DFT results

At the r²SCAN level, AuPd2Nb (No. 6) shows a 4d-projected local density of states at the Fermi level per eV per niobium atom of 1.34, a 4d-projected local density of states at the Fermi level per eV per palladium atom of 0.24 and a 5d-projected local density of states at the Fermi level per eV per gold atom of 0.11.
At the r²SCAN level, W2NiIr9 (P4/mmm) shows a 5d-projected local density of states at the Fermi level per eV per tungsten atom of 0.30, a 3d-projected local density of states at the Fermi level per eV per nickel atom of 0.92 and a 5d-projected local density of states at the Fermi level per eV per iridium atom of 0.52.
At the r²SCAN level, Ni2LuLaSi4 (No. 38) shows a 5d-projected local density of states at the Fermi level per eV per lanthanum atom of 0.44, a 4f-projected local density of states at the Fermi level per eV per lanthanum atom of 0.080, a 5d-projected local density of states at the Fermi level per eV per lutetium atom of 0.42, a 4f-projected local density of states at the Fermi level per eV per lutetium atom of 0.003, a 3d-projected local density of states at the Fermi level per eV per nickel atom of 0.33 and a 3p-projected local density of states at the Fermi level per eV per silicon atom of 0.20.
At the r²SCAN level, Ba2Ir2ZnSn3 (Cm) shows a 5d-projected local density of states at the Fermi level per eV per barium atom of 0.40, a 5d-projected local density of states at the Fermi level per eV per iridium atom of 0.45, a 3d-projected local density of states at the Fermi level per eV per zinc atom of 0.013, a 5s-projected local density of states at the Fermi level per eV per tin atom of 0.034 and a 5p-projected local density of states at the Fermi level per eV per tin atom of 0.38.
According to r²SCAN, MgRuIrSb (F-43m) has a 4d-projected local density of states at the Fermi level per eV per ruthenium atom of 0.54, a 5d-projected local density of states at the Fermi level per eV per iridium atom of 0.31, a 5s-projected local density of states at the Fermi level per eV per antimony atom of 0.11 and a 5p-projected local density of states at the Fermi level per eV per antimony atom of 0.068.
At the r²SCAN level, Pb3Sr (No. 221) shows a 4d-projected local density of states at the Fermi level per eV per strontium atom of 0.20, a 6s-projected local density of states at the Fermi level per eV per lead atom of 0.021 and a 6p-projected local density of states at the Fermi level per eV per lead atom of 0.23.
At the r²SCAN level, Ga6In2Mg (No. 191) shows a 5s-projected local density of states at the Fermi level per eV per indium atom of 0.10, a 5p-projected local density of states at the Fermi level per eV per indium atom of 0.38, a 4s-projected local density of states at the Fermi level per eV per gallium atom of 0.091 and a 4p-projected local density of states at the Fermi level per eV per gallium atom of 0.40.
According to r²SCAN, Ir5Cr (No. 189) has a 3d-projected local density of states at the Fermi level per eV per chromium atom of 0.87 and a 5d-projected local density of states at the Fermi level per eV per iridium atom of 0.79.
According to r²SCAN, CoMnYP2 (No. 119) has a 4d-projected local density of states at the Fermi level per eV per yttrium atom of 0.32, a 3d-projected local density of states at the Fermi level per eV per manganese atom of 0.71, a 3d-projected local density of states at the Fermi level per eV per cobalt atom of 0.37 and a 3p-projected local density of states at the Fermi level per eV per phosphorus atom of 0.087.
According to r²SCAN, DySe2 (No. 129) has a 5d-projected local density of states at the Fermi level per eV per dysprosium atom of 0.041 and a 4p-projected local density of states at the Fermi level per eV per selenium atom of 0.17.
At the r²SCAN level, Al6Sr2Ba (No. 191) shows a 5d-projected local density of states at the Fermi level per eV per barium atom of 0.52, a 4d-projected local density of states at the Fermi level per eV per strontium atom of 0.42 and a 3p-projected local density of states at the Fermi level per eV per aluminum atom of 0.47.
At the r²SCAN level, Al9Ir8Ti13 (No. 160) shows a 3d-projected local density of states at the Fermi level per eV per titanium atom of 0.078, a 5d-projected local density of states at the Fermi level per eV per iridium atom of 0.028 and a 3p-projected local density of states at the Fermi level per eV per aluminum atom of 0.023.
At the r²SCAN level, Al3Ni2Ti (No. 123) shows a 3d-projected local density of states at the Fermi level per eV per titanium atom of 0.98, a 3d-projected local density of states at the Fermi level per eV per nickel atom of 0.46 and a 3p-projected local density of states at the Fermi level per eV per aluminum atom of 0.22.
At the r2SCAN+rVV10 level, IrNi2Se6 (No. 12) shows a 3d-projected local density of states at the Fermi level per eV per nickel atom of 0.17, a 5d-projected local density of states at the Fermi level per eV per iridium atom of 0.31 and a 4p-projected local density of states at the Fermi level per eV per selenium atom of 0.24.
According to r²SCAN, IrNi2Fe2 (No. 12) has a 3d-projected local density of states at the Fermi level per eV per iron atom of 0.54, a 3d-projected local density of states at the Fermi level per eV per nickel atom of 0.46 and a 5d-projected local density of states at the Fermi level per eV per iridium atom of 0.36.
According to r²SCAN, ordered Hf0.5Zr0.5Pd (No. 38) has a 5d-projected local density of states at the Fermi level per eV per hafnium atom of 0.63, a 4d-projected local density of states at the Fermi level per eV per zirconium atom of 0.75 and a 4d-projected local density of states at the Fermi level per eV per palladium atom of 0.11.
According to r²SCAN, Sc5Pd4Zn (P4/mmm) has a 3d-projected local density of states at the Fermi level per eV per scandium atom of 0.79, a 4d-projected local density of states at the Fermi level per eV per palladium atom of 0.24 and a 3d-projected local density of states at the Fermi level per eV per zinc atom of 0.015.
According to r²SCAN, Cu3Ni2Ti2 (No. 12) has a 3d-projected local density of states at the Fermi level per eV per titanium atom of 0.77, a 3d-projected local density of states at the Fermi level per eV per nickel atom of 0.28 and a 3d-projected local density of states at the Fermi level per eV per copper atom of 0.096.
At the r²SCAN level, SnZnHf4N2 (No. 187) shows a 5d-projected local density of states at the Fermi level per eV per hafnium atom of 0.42, a 3d-projected local density of states at the Fermi level per eV per zinc atom of 0.015, a 5s-projected local density of states at the Fermi level per eV per tin atom of 0.029, a 5p-projected local density of states at the Fermi level per eV per tin atom of 0.22 and a 2p-projected local density of states at the Fermi level per eV per nitrogen atom of 0.057.
At the r2SCAN+U+rVV10 level, NiAgBr4 (No. 10) shows a 4d-projected local density of states at the Fermi level per eV per silver atom of 0.69, a 3d-projected local density of states at the Fermi level per eV per nickel atom of 0.022 and a 4p-projected local density of states at the Fermi level per eV per bromine atom of 0.48.
According to r²SCAN, Ni2VMg (No. 123) has a 3d-projected local density of states at the Fermi level per eV per vanadium atom of 1.03 and a 3d-projected local density of states at the Fermi level per eV per nickel atom of 0.49.
At the r²SCAN level, Zn4Co2La3 (No. 12) shows a 5d-projected local density of states at the Fermi level per eV per lanthanum atom of 0.68, a 4f-projected local density of states at the Fermi level per eV per lanthanum atom of 0.095, a 3d-projected local density of states at the Fermi level per eV per cobalt atom of 0.59 and a 3d-projected local density of states at the Fermi level per eV per zinc atom of 0.009.
According to r²SCAN, Sn3GaRh4Ca2 (No. 115) has a 3d-projected local density of states at the Fermi level per eV per calcium atom of 0.32, a 4d-projected local density of states at the Fermi level per eV per rhodium atom of 0.45, a 4s-projected local density of states at the Fermi level per eV per gallium atom of 0.065, a 4p-projected local density of states at the Fermi level per eV per gallium atom of 0.48, a 5s-projected local density of states at the Fermi level per eV per tin atom of 0.053 and a 5p-projected local density of states at the Fermi level per eV per tin atom of 0.39.
At the r²SCAN level, Ga2YGe (No. 123) shows a 4d-projected local density of states at the Fermi level per eV per yttrium atom of 0.39, a 4s-projected local density of states at the Fermi level per eV per gallium atom of 0.088, a 4p-projected local density of states at the Fermi level per eV per gallium atom of 0.29, a 4s-projected local density of states at the Fermi level per eV per germanium atom of 0.073 and a 4p-projected local density of states at the Fermi level per eV per germanium atom of 0.28.
At the r²SCAN level, NpFeRh2 (P4/mmm) shows a 6d-projected local density of states at the Fermi level per eV per neptunium atom of 0.30, a 5f-projected local density of states at the Fermi level per eV per neptunium atom of 1.64, a 3d-projected local density of states at the Fermi level per eV per iron atom of 1.07 and a 4d-projected local density of states at the Fermi level per eV per rhodium atom of 0.51.
According to r²SCAN, BiPd6Sr2 (No. 12) has a 4d-projected local density of states at the Fermi level per eV per strontium atom of 0.27, a 4d-projected local density of states at the Fermi level per eV per palladium atom of 0.37, a 6s-projected local density of states at the Fermi level per eV per bismuth atom of 0.078 and a 6p-projected local density of states at the Fermi level per eV per bismuth atom of 0.84.
According to r²SCAN, ScYSe2 (No. 160) has a 4d-projected local density of states at the Fermi level per eV per yttrium atom of 0.34, a 3d-projected local density of states at the Fermi level per eV per scandium atom of 0.48 and a 4p-projected local density of states at the Fermi level per eV per selenium atom of 0.022.
At the r²SCAN level, Mg14ZrGa (Amm2) shows a 4d-projected local density of states at the Fermi level per eV per zirconium atom of 1.66, a 4s-projected local density of states at the Fermi level per eV per gallium atom of 0.072 and a 4p-projected local density of states at the Fermi level per eV per gallium atom of 0.31.
According to r²SCAN, Ru3Tb2Si5 (No. 72) has a 5d-projected local density of states at the Fermi level per eV per terbium atom of 0.15, a 4d-projected local density of states at the Fermi level per eV per ruthenium atom of 0.21 and a 3p-projected local density of states at the Fermi level per eV per silicon atom of 0.090.
At the r²SCAN level, Ni12Ca2P7 (No. 174) shows a 3d-projected local density of states at the Fermi level per eV per calcium atom of 0.41, a 3d-projected local density of states at the Fermi level per eV per nickel atom of 0.79 and a 3p-projected local density of states at the Fermi level per eV per phosphorus atom of 0.47.
At the r²SCAN level, Rh3TiMg2 (No. 65) shows a 3d-projected local density of states at the Fermi level per eV per titanium atom of 0.37 and a 4d-projected local density of states at the Fermi level per eV per rhodium atom of 0.29.
According to r²SCAN, Al4AgPt3Y2 (No. 115) has a 4d-projected local density of states at the Fermi level per eV per yttrium atom of 0.99, a 5d-projected local density of states at the Fermi level per eV per platinum atom of 0.28, a 4d-projected local density of states at the Fermi level per eV per silver atom of 0.091 and a 3p-projected local density of states at the Fermi level per eV per aluminum atom of 0.53.